Calculated properties

oxygen-vacancy–hydrogen complex near the interface of o-Hf0.5Zr0.5O2(100) grown on a-SiO2, 5.7 Å into the amorphous SiO2 from interface 1
functional: HSE06
remark: one site in one model; the passivant doesn't stay bonded at the defect; includes a wider rearrangement of the stack; this method missed its lab check
thermodynamic transition level (+3/+1) with respect to the valence band maximum of orthorhombic Hf0.5Zr0.5O2: 2.24 eV

O vacancy with 2 F atoms added near the interface between orthorhombic Hf0.5Zr0.5O2(100) and amorphous Al2O3, 0.7 Å into the amorphous Al2O3 from interface 1
functional: r²SCAN
remark: one site in one model; a metastable level in HSE06; the glass itself may hold the carrier; the same calculation in HSE06 missed its lab check
thermodynamic transition level (+1/0) with respect to the valence band maximum of orthorhombic Hf0.5Zr0.5O2: 0.59 eV